MnFeSbO6 [P4_2nm, #102] by r2SCAN+U shifted to the HSE06 gap → static index of refraction (electronic only) 2.34, high-frequency dielectric constant 5.49, real part of the complex refractive index at 589 nm 2.48, Δn (long-wavelength limit) 0.155, Δn at 589 nm 0.171, ν_d 11
FeCr2O4 [Cmcm, #63] by r2SCAN+U shifted to the HSE06 gap → static index of refraction (electronic only) 2.30, high-frequency dielectric constant 5.27, real part of the complex refractive index at 589 nm 2.39, Δn (long-wavelength limit) 0.062, Δn at 589 nm 0.077, optical absorption edge at 1 μm⁻¹ (direct transitions only) 3.04 eV; vs observed: FeCr2O4 (chromite, Fd-3m): refractive index 2.16 (at 589 nm)
Al7Te10 [R32] by r2SCAN+rVV10 shifted to the HSE06 gap → static index of refraction (electronic only) 2.68, high-frequency dielectric constant 7.18, real part of the complex refractive index at 589 nm 2.95, Δn (long-wavelength limit) 0.009, Δn at 589 nm 0.035, optical absorption edge at 1 μm⁻¹ (direct transitions only) 2.28 eV
KNaNdNbO5 [P4/nmm] by r2SCAN shifted to the HSE06 gap → static index of refraction (electronic only) 1.87, high-frequency dielectric constant 3.49, real part of the complex refractive index at 589 nm 1.90, Δn (long-wavelength limit) 0.012, Δn at 589 nm 0.015, ν_d 38
Cs2CaBr3Cl [Immm, #71] by r2SCAN+rVV10 shifted to the HSE06 gap → static index of refraction (electronic only) 1.67, high-frequency dielectric constant 2.80, real part of the complex refractive index at 589 nm 1.70, Δn (long-wavelength limit) 0.016, Δn at 589 nm 0.017, ν_d 38
PrZr3F15 [R3m, #160] by r2SCAN shifted to the HSE06 gap → static index of refraction (electronic only) 1.53, high-frequency dielectric constant 2.34, real part of the complex refractive index at 589 nm 1.54, Δn (long-wavelength limit) 0.014, Δn at 589 nm 0.014, ν_d 76
K7PbBi2B15O30 [R32] by r2SCAN shifted to the HSE06 gap → static index of refraction (electronic only) 1.63, high-frequency dielectric constant 2.64, real part of the complex refractive index at 589 nm 1.65, Δn (long-wavelength limit) 0.014, Δn at 589 nm 0.015, ν_d 41
FeSO3 [Pnma, #62] by r2SCAN+U shifted to the HSE06 gap → static index of refraction (electronic only) 1.90, high-frequency dielectric constant 3.62, real part of the complex refractive index at 589 nm 1.94, Δn (long-wavelength limit) 0.132, Δn at 589 nm 0.138, ν_d 37
C8H15N5O8 [P-1, #2] by r2SCAN+rVV10 shifted to the HSE06 gap → static index of refraction (electronic only) 1.63, high-frequency dielectric constant 2.67, real part of the complex refractive index at 589 nm 1.65, Δn (long-wavelength limit) 0.267, Δn at 589 nm 0.283, ν_d 46
C16H6N4O4 [P2_1, #4] by r2SCAN+rVV10 shifted to the HSE06 gap → static index of refraction (electronic only) 2.11, high-frequency dielectric constant 4.46, real part of the complex refractive index at 589 nm 2.81, Δn (long-wavelength limit) 0.757, Δn at 589 nm 1.704, optical absorption edge at 1 μm⁻¹ (direct transitions only) 2.09 eV
MgTi8O16 [P1] by r2SCAN+U shifted to the HSE06 gap → static index of refraction (electronic only) 2.46, high-frequency dielectric constant 6.07, real part of the complex refractive index at 589 nm 2.01, Δn (long-wavelength limit) 0.207, Δn at 589 nm 0.261, optical absorption edge at 1 μm⁻¹ (direct transitions only) 1.30 eV
Rb2TaBr4F2 [C2/m] by r2SCAN+rVV10 shifted to the HSE06 gap → static index of refraction (electronic only) 1.76, high-frequency dielectric constant 3.09, real part of the complex refractive index at 589 nm 1.81, Δn (long-wavelength limit) 0.142, Δn at 589 nm 0.180, optical absorption edge at 1 μm⁻¹ (direct transitions only) 2.79 eV